Simulation summary

Pt4HgTe3 (R-3m) was studied in r²SCAN, where its enthalpy of formation equals -0.24 eV per atom. Within r²SCAN, GeMoO5 (P4/n) is found to have an enthalpy of formation of -1.91 eV per atom.